When the (10-10) cobalt aluminide surface (space group P63/mmc, no. 194) (7.0 Å film) is calculated with PBEsol (remark: doubtful: the cells may differ in a second way, such as a distortion that only some of them made, so their differences needn't come from the stated change), the net magnetic moment is 0.25 μB/atom. We ran PBE on the (010) Pd4Co2Si3 surface (space group Amm2, no. 38) (10.3 Å film) and found that its net magnetic moment is 0.15 μB/atom. We ran WC on Fe2CuPdN (space group P4/mmm, no. 123) and found that its net magnetic moment is 1.09 μB/atom. We ran r2SCAN+rVV10 on MnC2O6 (space group P21/c, no. 14) and found that its net magnetic moment is 0.33 μB/atom. We ran r2SCAN on WHfTi2O8 (space group P2, no. 3) and found that its net magnetic moment is 0.15 μB/atom. We ran r2SCAN on an atomically thin sheet of Mn2NiPtCl8 (remark: not the ground state) and found that its net magnetic moment is 1.00 μB/atom. We ran PBE on the (11-20) iron palladium surface (space group R-3m, no. 166) (6.7 Å film) and found that its net magnetic moment is 1.66 μB/atom. We ran PBEsol on the (111) surface of L12 Fe3Ga (space group Pm-3m) (6.2 Å film) and found that its net magnetic moment is 1.72 μB/atom. When a film with its surfaces parallel to the (0001) planes of FeCo2 (about 12 Å thick ({111} on the underlying cubic axes), with Pd for the outermost Co) is calculated with PBEsol, the net magnetic moment is 1.55 μB/atom. When the (11-20) manganese bismuth surface (space group P63/mmc, no. 194) (6.5 Å film) is calculated with PBE, the net magnetic moment is 1.81 μB/atom. We ran LDA on PbO-type iron(II) telluride and found that its net magnetic moment is 1.04 μB/atom. We ran PBE on the (110) surface of CsCl-type CoSi (space group Pm-3m) (9.8 Å film) (remark: doubtful) and found that its net magnetic moment is 0.22 μB/atom.